Simulation summary

NaBaNdWO6(100) slab (space group F-43m, cubic) / r²SCAN / surface energy: 0.90 J/m²
MgHg4Te5(100) slab (space group Cmc2_1, orthorhombic) / r2SCAN+rVV10 / surface energy: 0.22 J/m²
W2MoMn3B4(122) slab (space group Amm2, orthorhombic) / r²SCAN / surface energy: 2.97 J/m²
Fe3Ni2(107) slab (space group I4/mmm, tetragonal) / r²SCAN / surface energy: 2.52 J/m²
SnGeTe2(001) slab (space group Pm, monoclinic) / r²SCAN / surface energy: 0.22 J/m²
dipotassium acetylide (K2C2) (space group I4_1/acd, tetragonal), (102)-oriented surface / r2SCAN+rVV10 / surface energy: 0.34 J/m²
Mg3Nb2O8(111) slab (space group C2/c, monoclinic) / r²SCAN / surface energy: 1.10 J/m²
SbAs3Te6(001) slab (space group P2_1/m, monoclinic) / r2SCAN+rVV10 / surface energy: 0.21 J/m²
MnPd7P2(103) slab (space group I4/mmm, tetragonal) / r²SCAN / surface energy: 1.31 J/m²
La3Co4Si4(100) slab (space group I-43m, cubic) / r²SCAN / surface energy: 1.61 J/m²
TiSn2O4(100) slab (space group P4_2/mbc, tetragonal) / r²SCAN / surface energy: 0.29 J/m²
NbPtSi(001) slab (space group Pnma, orthorhombic) / r²SCAN / surface energy: 2.32 J/m²
ilmenite NaBiO3 (space group R-3), (0001) surface / r2SCAN+rVV10 / surface energy: 0.45 J/m²
Sr2Cu(PO4)2(310) slab (space group C2/m, monoclinic) / r²SCAN / surface energy: 0.62 J/m²
Tb2CuAl(102) slab (space group P4/mmm, tetragonal) / r²SCAN / surface energy: 1.15 J/m²
Fe2ReAl(103) slab (space group P4/mmm, tetragonal) / r²SCAN / surface energy: 2.63 J/m²
Sc3Ag4Al4 (space group Immm), (112) surface / LDA / surface energy: 1.48 J/m²
YbNiBi (space group F-43m), (331) surface / r2SCAN+rVV10 / surface energy: 1.30 J/m²
W9C4(12-32) slab (space group R32, rhombohedral) / r²SCAN / surface energy: 3.18 J/m²
Mn3FeGe2(11-2) slab (space group Cm, monoclinic) / r²SCAN / surface energy: 1.18 J/m²
CsCl-type LaTl(110) slab (space group Pm-3m, cubic) / r2SCAN+rVV10 / surface energy: 0.94 J/m²
Bi4MnFe3O12(11-1) slab (space group P1, triclinic) / r²SCAN / surface energy: 0.66 J/m²
TbOBr (space group P4/nmm), (001) surface / r²SCAN / surface energy: 0.04 J/m²
Sc3Mg2Tc(10-11) slab (space group P-3m1, trigonal) / r2SCAN+rVV10 / surface energy: 1.37 J/m²